First-principles data

When D019 Ti3In (P63/mmc) (substrate: TiN(111)) is calculated with DFT (r2SCAN), the misfit strain for the best simple lattice match to TiN(111) is 1.4 %, the misfit strain for the best symmetry-preserving match to TiN(111) is 1.4 %, the epitaxial strain on TiN(111) (best simple symmetry-preserving lattice match) is 1.4 % and the smallest commensurate supercell area on TiN(111) with strain ≤ 2% is 31 Å².